Calculated properties

Crystal; Space group; System; Theory; Remark; Effective mass of electrons [m₀]
Mg2Cu4SiGeS6Se2; Cm, no. 8; -; TASK; -; 0.47
Cd3Hg2Se2S3; Imm2, no. 44; -; r²SCAN; -; 0.06
Al6NP3As2; Pm, no. 6; -; r²SCAN; -; 0.23
Hf4S4Te3Se; -; 2D sheet; r²SCAN; -; 0.68
Al4PAs2Sb; I-4, no. 82; -; r²SCAN; -; 0.29
Li4Ba2SrCaBi4; C2/m, no. 12; -; r²SCAN; doubtful; 0.37
MgMn2O8; P-3m1, no. 164; 2D sheet, 2 layers; r2SCAN+rVV10; -; 3.48
Ra2PbTeO6; Fm-3m, no. 225; -; HISS; -; 0.37
Tl2Se5; C2/m, no. 12; -; r²SCAN; -; 0.18
ordered SnS0.5Se1.5; Cm, no. 8; -; rVV10; doubtful; 0.28
ordered GaTe0.5S0.5; P-3m1, no. 164; 2D sheet, 2 layers; rev-vdW-DF2; -; 0.14
BaInAgSSe2; Cmcm; -; r²SCAN; -; 0.14
In5AlP6; R3, no. 146; -; PBEsol; -; 0.09
Sr3AsSb; Pmmn, no. 59; -; r²SCAN; -; 0.50
Mo4S2TeSe5; Pm, no. 6; -; rVV10; doubtful; 0.65
Hf3Zr2S4Se6; Cm, no. 8; 2D sheet, 2 layers; r2SCAN+D3(BJ); doubtful; 0.41
SiBiTe3; P-31m, no. 162; -; HSE06+D3; -; 0.25
Mg2Cd3S2Se3; Cm; -; r²SCAN; -; 0.18
CdMgHgZnS4; C2, no. 5; -; r²SCAN; -; 0.18
Hf2S3Se; Pm; -; HSE06+D3; doubtful; 0.56
BeZnGe2As4; C2; -; r²SCAN; doubtful; 0.22
CdZnHg2STe3; Amm2; -; HSE06; -; 0.07
germanous oxide; Pca21, no. 29; 2D sheet, 2 layers; HSE06; -; 0.79
LuScS2Br2; Pmm2, no. 25; 2D sheet, 1 layer; optB88-vdW; doubtful; 0.96
copper aluminium ditelluride; Pm, no. 6; -; rVV10; -; 0.41
AsSe2; C2/m, no. 12; -; r2SCAN+rVV10; -; 0.25
Cd5S3SeTe; Imm2; -; mBEEF; -; 0.14
ordered Mg0.5Zn0.5S; Cm, no. 8; -; LDA; -; 0.21
Ca2HgI4; R-3m; -; rVV10; -; 0.83
AuAlGeSe4; C2; -; TM; -; 0.16
RbZnAuTe2; Cmme, no. 67; -; OFR2; doubtful; 0.39
ordered MgSe0.25Te0.75; Amm2, no. 38; -; PBEsol+D3(BJ); -; 0.19